Computed values

| Formula | Space group | Case | Method | Remark | Result | expt. |
|---|---|---|---|---|---|---|
| AlLaO6Sc2 | R3 | using the Sc2InAlO6 cell parameters | r²SCAN | - | mh* (harmonic average over directions) 1.763 m_0 | - |
| α-PbO2-type titanium(IV) oxide | - | +0.5% uniaxial strain parallel to [001] | LDA | - | mh* (harmonic average over directions) 1.417 m_0; elastic strain energy 0.180 meV atom⁻¹; tension-positive uniaxial stress 1.392 GPa | unstrained TiO2 (anatase, I41/amd): hole mass 0.8 m_e |
| O4SiV | I41md | - | revTPSS | doubtful | mh* (harmonic average over directions) 5.879 m_0 | - |
| ordered Ge0.25Si0.75O2 | C2/m | (001)-plane biaxial strain: +0.8% | GGA-PBEsol | - | mh* (harmonic average over directions) 1.267 m_0; elastic strain energy 1.611 meV atom⁻¹; average in-plane normal stress (+ tensile, − compressive) 4.128 GPa | - |
| CaO6PbTi2 | P4/mmm | - | PBEsol+U | doubtful | mh* (harmonic average over directions) 1.387 m_0 | - |
| Ge4SSeTe2 | - | 2D sheet | LDA | - | mh* (harmonic average over directions) 0.394 m_0 | - |
| N8Si3Zr3 | R-3m | - | GGA-PBEsol | - | mh* (harmonic average over directions) 0.626 m_0 | - |
| Br2H8N4Zn | C2/m | - | LDA | doubtful | mh* (harmonic average over directions) 1.981 m_0 | - |